Task: estimate the HSE06 on r2SCAN geometries result for an O atom (bonded to 3 Ga and 1 Zn; 3.28 Å from the defect) at interstitial H (charge -1; as a hydroxyl; nearest metals In at 2.5 Å, In at 2.7 Å, Ga at 2.9 Å, In at 3.0 Å and Ga at 3.0 Å) in InGaZnO4 in a low-density amorphous state at 5.53 g/cm³ (remark: such values missed their lab check; a learned potential made the glass; it may ionize in a larger cell; metals trap two of the electrons, and in HSE06 such forms are almost never as stable as charge +1).
Answer: quadrupole coupling C_Q of ¹⁷O 4.20 MHz